Computed values

## PdAu₃Cu₂In₃ (P6̄2m, No. 189)
DFT (PBEsol) results
bulk elastic modulus: 125 GPa

## ScIn4N5, (100) film, about 7 Å thick ({310} on the underlying cubic axes), with Y for the outermost In
HSE12s results
calculated Eg^dir: 1.716 eV